Calculated properties

## Zr2Zn intermetallic (I4/mmm), (101) surface plane, Zr termination above Zn
DFT-r2SCAN results
surface energy per unit area: 1.88 J/m²

## V2O11Se3 (P21/c), O_Se–Se_O double antisite, charge: 0
DFT-r2SCAN results
remark: ends as another defect, in which an exchanged atom lies far from the site that it was given
formation energy of a close antisite pair: 3.88 eV

## MgSiAsP (Cc), As vacancy (V_As)
r2SCAN with HSE06 band edges results
trap level E_t − E_v (+3/+2): 0.16 eV
trap depth E_c − E_t (+3/+2): 1.70 eV
trap level E_t − E_v (+2/+1): 0.23 eV
trap depth E_c − E_t (+2/+1): 1.63 eV
trap level E_t − E_v (+1/0): 0.87 eV
trap depth E_c − E_t (+1/0): 1.00 eV

## LaRbSiS4 (Pnma), La_Rb–Rb_La double antisite, charge: 0
r2SCAN+rVV10 results
formation energy of a close antisite pair: 2.25 eV

## PdO2 (Pnnm), (100) surface, ending in O over Pd
DFT-r2SCAN results
surface energy per unit area: 1.60 J/m²

## Gd(NO3)(OH)2 (P21), (10-1) surface, ending in half a plane of O over N (out of NO), O (out of GdO), O, Gd (out of GdO), O (out of NO), H, H, half a plane of O and 2 O
r2SCAN+rVV10 results
site-projected magnetic moment of the outermost Gd atoms: 6.87 μB

## MgAgAu4 intermetallic (C2/m), (001) surface plane, AgAu2 termination above MgAu2
DFT-r2SCAN results
work function φ: 4.79 eV

## příbramite (copper antimony diselenide), (001) surface plane, Sb termination above Se
r2SCAN+rVV10 results
displacement of surface antimony atoms away from the middle of the slab: -0.14 angstrom

## SiO2, C migration by the vacancy mechanism, α-quartz, on O's site, paired with a vacancy of O, charge -2
RPA+ on HSE06's orbitals results
remark: The r2SCAN search in the smaller supercell gave a path whose top lies 0.4 eV above this path's highest saddle in that same cell; In r2SCAN a form with the empty site further from the guest, or the host further rearranged, lies up to 0.8 eV below the lowest compact form; The r2SCAN search in 72 sites also met a path whose top is at only about 4.2 eV; The lowest form's or the saddle's largest moves, in the smaller cell and then in HSE06, add up to over 0.8 Å, so HSE06's value is less sure; In earlier runs, with structures that HSE06 relaxed itself, its barrier was 4.41 eV, so r2SCAN's may not suit this or the later methods; this method missed its lab check
migration energy barrier in the [0 0 1] direction: 4.42 eV

## ordered In0.75Al0.25N (Cm), In vacancy (V_In), site 2a at 0.24 0 0.91, in equilibrium with the phases into which the crystal would decompose
r2SCAN with HSE06 band edges results
remark: further charges may be stable
energy of formation for net charge +3 with the electron chemical potential at the VBM: 2.78 eV
energy of formation for net charge +2 with the electron chemical potential at the VBM: 3.21 eV
energy of formation for net charge +1 with the electron chemical potential at the VBM: 3.93 eV
energy of formation for net charge -1 with the electron chemical potential at the VBM: 6.91 eV
energy of formation for net charge -2 with the electron chemical potential at the VBM: 8.87 eV

## K2V3O8 (P4bm), (100) surface, ending in O over K, from the bulk band edges
DFT-HSE06 results
electron affinity χ: 3.27 eV

## Te2Se (P63mc), As on Se's site
r2SCAN+rVV10 with HSE06 band edges results
trap level E_t − E_v (+1/-1): 0.14 eV
trap depth E_c − E_t (+1/-1): 0.66 eV

## SrLu2O4 (Pnma), La on Sr's site, in the growth that favours it most
r2SCAN with HSE06 band edges results
remark: further charges may be stable
midgap formation energy: -1.38 eV

## Pb6B10O21 (P-1), Pb vacancy (V_Pb), site 2i at 0.34 0.14 0.7, in the growth that favours it most
r2SCAN with HSE06 band edges results
remark: further charges may be stable
energy of formation for net charge -1 with the electron chemical potential at the VBM: 3.92 eV
energy of formation for net charge -2 with the electron chemical potential at the VBM: 5.29 eV

## PtSnTe (Pca21), O on Te's site, in the growth that favours it most
r2SCAN with HSE06 band edges results
energy of formation for net charge 0 with the electron chemical potential at the VBM: 2.62 eV

## GeAs4Se7 (P-3m1), (10-12) surface plane, half a plane of GeSe termination above AsSe
r2SCAN+rVV10 results
energy of occupied surface states above the valence band maximum: 0.13 eV
mean of the two principal surface stresses (tension positive): -0.3 N/m

## cerium hafnium oxide (CeHf7O16) (P1)
DFT-r2SCAN results
formation enthalpy: -3.75 eV atom⁻¹

## Na2Cr2O7 (sodium dichromate(VI)) (P-1), (011) surface plane, half a plane of O termination above O, Cr, half a plane of O and Na2CrO3, from the bulk band edges
DFT-HSE06 results
ionization energy: 8.98 eV

## cadmium beryllium sulfide (Cd3BeS4) (P-43m), Cd vacancy (V_Cd)
r2SCAN with HSE06 band edges results
remark: further charges may be stable
N_unpaired (q = +4): 0.00
N_unpaired (q = +2): 0.00
N_unpaired (q = -1): 1
N_unpaired (q = -2): 0.00

## Zr3Ni2PdAl3 (P-62m), (10-10) surface, ending in Al over Ni
DFT-r2SCAN results
work function φ: 4.56 eV

## V0.5Ta0.5 (Im-3m), randomly mixed alloy
DFT-r2SCAN results
formation enthalpy: 0.06 eV atom⁻¹

## In2CdSiAs4 (I-42m), (102) surface plane, As termination above CdIn2SiAs2
r2SCAN+rVV10 results
surface energy per unit area: 0.74 J/m²

## orthorhombic perovskite lead(II) zirconate (Pbam), Tl dopant on a Pb site (Tl_Pb), site 4h at 0.19 0.12 0.5, in the growth that favours it most
r2SCAN with HSE06 band edges results
midgap formation energy: -0.25 eV

## Nb0.381Pt0.619Se2 (P-3m1), randomly mixed alloy
r2SCAN+rVV10 results
formation enthalpy: -0.59 eV atom⁻¹

## trirutile zinc tantalate, Co dopant on a Zn site (Co_Zn), in the growth that favours it most
r2SCAN with HSE06 band edges results
remark: further charges may be stable
midgap formation energy: -0.08 eV

## barium palladium tungsten oxide (BaPdWO6) (P312), (0001) surface plane, half a plane of Ba termination above 3 O
DFT-r2SCAN results
displacement of surface barium atoms away from the middle of the slab: -0.48 angstrom

## BiO(IO3) (bismuthyl iodate) (Pca21), Pb dopant on a Bi site (Pb_Bi)
DFT-HSE06 results
trap level E_t − E_v (+1/-1): 1.04 eV
trap depth E_c − E_t (+1/-1): 2.51 eV

## BaMgTe2O7 (Ama2), N on O's site, site 4b at 0.25 0.49 0.96, in the growth that favours it most
r2SCAN with HSE06 band edges results
midgap formation energy: 4.05 eV

## diamond-cubic carbon, interstitial W diffusion, net charge 0
RPA+ on HSE06's orbitals results
3D migration barrier: 4.31 eV

## SrPd2As2 (I4/mmm), (103) surface, ending in Pd over As
DFT-r2SCAN results
work function φ: 3.76 eV

## strontium zinc antimonide (SrZn2Sb2) (P-3m1), Sb interstitial (Sb_i)
DFT-HSE06 results
trap level E_t − E_v (+1/0): 0.19 eV
trap depth E_c − E_t (+1/0): 0.18 eV
trap level E_t − E_v (0/-1): 0.23 eV
trap depth E_c − E_t (0/-1): 0.14 eV

## lanthanum cobalt boride (LaCo2B2) (I4/mmm), (103) surface plane, Co termination above LaB2
DFT-r2SCAN results
work function φ: 3.53 eV